DFT results

[ωB97X-D3(BJ)] bimolecular gas-phase insertion step SiCl2 + SiH(CH3)3 → CH3Si(CH3)2SiHCl2: bond length r(Si–H) (reactant 1, reacting bond) = 1.49 angstrom, Si–H Mayer bond order in the first reactant (reacting bond) = 0.94, Hirshfeld stockholder charge of the first reactant's silicon atom = 0.36 e
[B3LYP-D4/C-PCM] intermediate in the aqueous cleavage of the Si-H bond of SiF3-H by acid hydrolysis with H3O⁺, 3 further explicit waters, etchant at 1 mol/L, associative path; at this point: adduct: length of the Si–H bond to the leaving group = 1.474 angstrom
[ωB97X-D3(BJ)] SiHCl3 + CH3CH2OH → SiCl3OCH2CH3 + H2 (gas-phase protonolysis): bond length r(Si–H) (reactant 1, reacting bond) = 1.47 angstrom, Si–H Mayer bond order in the first reactant (reacting bond) = 0.94, Hirshfeld stockholder charge of the first reactant's silicon atom = 0.35 e, length of the reacting H–O bond in the second reactant = 0.96 angstrom, MBO of the reacting H–O bond in reactant 2 = 0.98